First-principles data

| Formula | Theory | Remark | Result |
|---|---|---|---|
| Au/ZrO2 stack | r2SCAN | a learned potential made the glass | work function of the parted electrode 5.14 eV; unrelaxed work of separation 0.396 J/m² |
| P63/mmc NbSe2(0001) on P21/c ZrO2(110) | r2SCAN+rVV10 | this method failed a lab check: work of separation | work of separation 0.450 J/m² |
| face-centered cubic Rh(111) deposited on α-GaGeTe(0001) | r2SCAN+rVV10 | this method failed a lab check: work of separation | work of separation 1.43 J/m² |
| body-centered cubic V(100) deposited on monoclinic AlGa3N4(010) [wurtzite (11-20)] | r2SCAN+rVV10 | - | shortest distance across 1.89 Å; interface dipole -0.102 eV |